When ScHfSb(001) in P4/nmm is calculated with r²SCAN, the work function φ is 2.84 eV.
We ran GGA-PBEsol on MnP-type NiSi(001) (no spin) and found that its work function φ is 4.52 eV. When NiSi (Pnma) is measured, the work function is 4.82 eV.
We ran r²SCAN on Ti₂VN₃(131) in C2/m and found that its work function φ is 2.90 eV.
When Ba₅Tl₃O(110) in P4/nmm is calculated with r²SCAN, the work function φ is 2.56 eV.
When LiTa₂B₆(10-11) in P6/mmm is calculated with r²SCAN, the work function φ is 4.39 eV.
We ran r²SCAN on Nb₄PtZn₂(021) in Cmmm and found that its work function φ is 4.02 eV.
When AcCuSb₂(107) in I4/mmm is calculated with GGA-PBEsol, the work function φ is 3.80 eV.
When CsY₂Si₂Te₂(01-11) in P-3m1 is calculated with r²SCAN, the work function φ is 4.12 eV.